We ran DFT-HSE06 on Cu2MgSiSe3Te (010) (space group Cm) (12.2 Å thick) and found that its calculated band-gap energy is 2.5 eV.

When Sn2In3PtY3 (10-10) (space group P-62m) (19.5 Å thick) is calculated with DFT-PBEsol, the calculated band-gap energy is 0.0 eV.

When Al4Cu2Fe (101) (space group I4/mmm) (11.5 Å thick) is calculated with DFT-HSE06, the calculated band-gap energy is 0.0 eV.

We ran DFT-r2SCAN on Cu3Ni (100) (space group I4/mmm) (7.1 Å thick) and found that its calculated band-gap energy is 0.0 eV. Experimentally, bulk Cu0.75Ni0.25 (alloy, Fm-3m) has a band gap of 0 eV (metallic, no gap).